Simulation summary

| crystal | symmetry | case | theory | remark | result | experiment |
|---|---|---|---|---|---|---|
| GaO(001) surface | P4_12_12, no. 92 | thickness t = 6.7 Å | vdW-DF | doubtful: it includes the strain energy of another functional's geometry | surface energy 1.32 J/m² | - |
| Y2GeMoO8 | I-4, no. 82 | In on the Ge site, sublattice concentration 1/4 | GGA-PBEsol | - | net spin moment of the cell 1 μB; largest spin moment on one atom 0.115 μB | - |
| Y5CuIn4(110) surface | P4/mmm, no. 123 | thickness t = 9.9 Å | HSE06 hybrid DFT | - | work function 3.47 eV | - |
| GaAl3As2Sb2 | P3m1, no. 156 | Hg on the Ga site, sublattice concentration 1/4 | GGA-PBEsol | - | substitution energy 0.85 eV | - |
| Ba4PtP | - | (001) slab, with a thickness of about 10 Å, orientation given in the ordered crystal's own axes | GGA-PBEsol | - | work function 2.37 eV | - |
| TiNb2Mo(110) surface | Fm-3m, no. 225 | thickness t = 11.3 Å | optB88-vdW | - | calculated band gap 0.00 eV | - |
| IrCo2Cu2Al5 | C2/m, no. 12 | - | r2SCAN meta-GGA | - | lattice constant a 11.96 Å; lattice constant b 3.981 Å; lattice constant c 6.643 Å | - |
| MgMoRh2 | P4/mmm, no. 123 | In on the Mg site, sublattice concentration 1/8 | HSE06 hybrid DFT | - | substitution energy -0.31 eV | - |
| CoCu4 | - | (0001) slab, slab thickness ca. 10 Å, Miller indices {111} referred to the underlying cubic lattice | PBEsol+DMFT | - | largest lasting moment of a d shell in the paramagnet 0.997 μB; largest instantaneous moment of a d shell 1.653 μB; mass enhancement of the quasiparticles 2.656 | - |
| SrCa2Ga2(100) surface | I4/mmm, no. 139 | thickness t = 9.7 Å | r2SCAN meta-GGA | - | calculated band gap 0.00 eV | - |
| WMo4S10 | Cm | sheet, 2 layers | rVV10 | - | calculated smallest direct gap 1.483 eV | Mo0.8W0.2S2 (alloy, P63/mmc): optical gap 1.82 eV (monolayer, PL emission energy, photoluminescence) |
| NbPdGa | I4mm, no. 107 | - | PET-MAD-S 1.6 (machine-learned potential) | - | shear modulus (Hill average) 65.94 GPa; Young's modulus (Hill average) 175.1 GPa; elastic constant C11 254.9 GPa; elastic constant C12 117.3 GPa; elastic constant C13 139.2 GPa; elastic constant C33 226.1 GPa | - |
| B2 CoFe | Pm-3m, no. 221 | As on the Co site, sublattice concentration 1/16 | GGA-PBEsol | - | substitution energy 0.43 eV | - |
| Rh2CuSi | P4/mmm, no. 123 | In on the Si site, sublattice concentration 1/8 | HSE06 hybrid DFT | - | substitution energy 2.35 eV | - |
| KAgF5 | C2/m | (100) surface, 12.7 Å film | r2SCAN meta-GGA | - | surface energy 0.15 J/m² | - |
| InSb-IV | Cmcm, no. 63 | Ru on the In site (site 1 of 2), sublattice concentration 1/12 | WC | - | density of states within about 0.4 eV of the Fermi level 0.465 states/eV per atom | - |